Simulation summary

amorphous In-Zn mixed oxide with a molar In-to-Zn ratio of 2:1, In atom (neighbours O at 2.11, 2.12, 2.13 and 2.25 Å; H at 1.82 Å; nearest metal Zn at 3.19 Å; 1.82 Å from the defect) at an O vacancy holding one H (charge +1; as H on metal; the missing O was bonded to 4 In; nearest metals In at 1.9 Å, In at 2.4 Å, In at 2.4 Å, In at 2.8 Å and Zn at 3.5 Å) by DFT-r2SCAN (remark: such values missed their lab check, which had only other elements; a learned potential made the glass) → ¹¹⁵In quadrupolar coupling constant C_Q -117 MHz, quadrupolar asymmetry 0.70
amorphous In-Ga mixed oxide with a molar In-to-Ga ratio of 2:1, In atom (with a share of the trapped electrons; neighbours O at 2.09, 2.14, 2.22 and 2.40 Å; nearest metal In at 2.76 Å; 2.55 Å from the defect) at interstitial H (charge -1; as a hydroxyl; nearest metals Ga at 2.5 Å, In at 2.5 Å, In at 2.9 Å, In at 2.9 Å and Ga at 2.9 Å) by HSE06 on r2SCAN geometries (remark: such values missed their lab check, which had only other elements; a learned potential made the glass; metals trap two of the electrons, and in HSE06 such forms are almost never as stable as charge +1; includes a lasting rearrangement of the glass) → ¹¹⁵In quadrupolar coupling constant C_Q 362 MHz, quadrupolar asymmetry 0.63
amorphous In-Zn mixed oxide with a molar In-to-Zn ratio of 5:1, In atom (with a share of the trapped electrons; neighbours O at 2.11, 2.18 and 2.20 Å; nearest metal Zn at 2.90 Å; 1.57 Å from the defect) at an O vacancy (charge 0; the missing O was bonded to 2 In and 2 Zn; nearest metals In at 1.6 Å, Zn at 1.9 Å, In at 2.2 Å, Zn at 2.7 Å and In at 3.8 Å) by DFT-r2SCAN (remark: such values missed their lab check, which had only other elements; a learned potential made the glass; it may ionize in a larger cell) → ¹¹⁵In quadrupolar coupling constant C_Q -125 MHz, quadrupolar asymmetry 0.81
amorphous In-Ga-Zn oxide (In:Ga:Zn = 3:2:1), In atom (bonded to 6 O; 3.95 Å from the defect) at an O vacancy holding one H (charge -1; as H on metal; the missing O was bonded to 2 In, 1 Ga and 1 Zn; nearest metals Zn at 1.8 Å, Ga at 2.0 Å, In at 2.2 Å, In at 2.6 Å and In at 3.3 Å) by LAK on r2SCAN geometries (remark: such values missed their lab check, which had only other elements; a learned potential made the glass; it may ionize in a larger cell; metals trap two of the electrons, and in HSE06 such forms are almost never as stable as charge +1; includes a lasting rearrangement of the glass) → ¹¹⁵In quadrupolar coupling constant C_Q 146 MHz
amorphous In-Ga mixed oxide with a molar In-to-Ga ratio of 3:1, In atom (bonded to 6 O at 2.06 to 2.36 Å), defect-free, quenched sample 8 by r2SCAN with semicore states (remark: such values missed their lab check, which had only other elements; a learned potential made the glass) → ¹¹⁵In quadrupolar coupling constant C_Q -214 MHz
amorphous multicomponent oxide with In, Ga and Zn cations in a mole ratio of 2:3:1, In atom (bonded to 5 O; to 6 O without the defect; 2.86 Å from the defect) at an O vacancy with one H 2.9 Å away (charge -1; as H on metal; the missing O was bonded to 2 In and 2 Ga; the metals nearest to the vacant site are Zn at 0.9 Å, In at 2.2 Å, In at 2.4 Å, Ga at 2.6 Å and Zn at 3.4 Å) by HSE06 on r2SCAN geometries (remark: such values missed their lab check, which had only other elements; a learned potential made the glass; metals trap two of the electrons, and in HSE06 such forms are almost never as stable as charge +1) → ¹¹⁵In quadrupolar coupling constant C_Q -164 MHz